DFT results

## nitrogen substituting for oxygen in amorphous InGaZnO4 generated with a cooling rate of 3 K/ps, in place of an O atom that had three Ga nearest neighbors at 1.89, 1.89 and 1.92 Å
HSE results
remark: a learned potential made the glass; not checked against measurements, and a related check on crystals missed; the RPA puts such levels lower in energy; one site in one model; includes a lasting rearrangement of the glass
E_CBM - E(+1/−1): 0.79 eV

## amorphous SiO2 terminated with free OH groups at 1.4 per nm², etch step (*O)3SiF + HF(g) → (*O)2SiF2 + *OH (HF breaking the Si-O back bond, with a neighbouring group of the surface as the proton's relay), Si site with initial bond lengths Si-F 1.58 Å and Si-O 1.63, 1.63, 1.65 Å, breaking the 1.63 Å bond, 1.45 nm² cell
transition-state theory on HSE06-D3(BJ)//r2SCAN+rVV10 with a ωB97M-V cluster correction results
remark: r2SCAN+rVV10 missed its lab check on barriers; one patch of a glass that a learned potential made; one site of one small amorphous model; other bonds change too; the surface is metastable, as it has a lower form
base-10 logarithm of the reaction rate in s⁻¹ per unoccupied site, starting from the gaseous reactant at 1 Torr and 25 °C: -17.5
base-10 logarithm of the reaction rate in s⁻¹ per unoccupied site, starting from the gaseous reactant at 1 Torr and 250 °C: -8.6
base-10 logarithm of the reaction rate in s⁻¹ per unoccupied site, starting from the gaseous reactant at 1 Torr and 600 °C: -3.8
log10 of the rate constant in s⁻¹ for reaction from the adsorbed state at 25 °C: -14.1
log10 of the rate constant in s⁻¹ for reaction from the adsorbed state at 250 °C: -2.7
log10 of the rate constant in s⁻¹ for reaction from the adsorbed state at 600 °C: 3.4